[PBEsol] Si: silicon with 1 C, 1 O and 1 H added, in charge state −1, structure 6e2b45: energy relative to the initial configuration = -2.02 eV
[PBEsol] Cu: the Cu(111) surface with 1 Cl, 2 O and 1 H added, structure 7f37fd: energy relative to the initial configuration = 1.18 eV
[PBEsol] HfO2: polar orthorhombic HfO2 with 1 C and 1 Zr added, and 1 Hf and 2 O removed, in charge state +2, structure 7088f2: energy relative to the initial configuration = 1.21 eV
[PBEsol] GaN: GaN with 1 Mg and 1 Zn added, and 2 Ga and 1 N removed, structure 97147e: energy relative to the initial configuration = -1.04 eV
[r²SCAN] SiC: 4H-SiC with 3 Cl and 1 Si added, in charge state +2, structure 4fd6a9: energy relative to the initial configuration = -5.37 eV
[PBEsol] Al2O3: α-Al2O3 with 1 C and 2 Ga added, and 1 Al and 1 O removed, in charge state −1, structure b573f1: energy relative to the initial configuration = -1.18 eV
[PBEsol] SiO2: α-quartz with 3 O added, in charge state −2, structure 4ad790: energy relative to the initial configuration = -0.48 eV